- Pd4Au3Ag2Cd3 [P-3m1]: MS2 D(E) averaged from about 0.4 eV below to about 0.4 eV above E_F 0.335 states/eV per atom
- TaZrC [P3m1]: PBE D(E) averaged from about 0.4 eV below to about 0.4 eV above E_F 0.768 states/eV per atom
- β-pyrochlore CsOs2O6: PBE D(E) averaged from about 0.4 eV below to about 0.4 eV above E_F 0.649 states/eV per atom
- trigonal Cu6 S5 Se1 [P3m1, #156], at 1.5 GPa: optB88-vdW D(E) averaged from about 0.4 eV below to about 0.4 eV above E_F 0.342 states/eV per atom
- orthorhombic Nb3 O8 W1 [Cmmm, #65], +2% biaxial strain in the (010) plane: r2SCAN+rVV10 D(E) averaged from about 0.4 eV below to about 0.4 eV above E_F 0.436 states/eV per atom
- trigonal C7 Ge1 Si6 Sn2 [P3m1, #156]: GFN1-xTB (tight binding) D(E) averaged from about 0.4 eV below to about 0.4 eV above E_F 0.053 states/eV per atom
- tetragonal N1 O2 Sb1 Sr1 [I4/mcm, #140]: PW91 (remark: doubtful) D(E) averaged from about 0.4 eV below to about 0.4 eV above E_F 0.115 states/eV per atom
- Ba3Zr2Te7 [I4/mmm]: PBEsol D(E) averaged from about 0.4 eV below to about 0.4 eV above E_F 0.224 states/eV per atom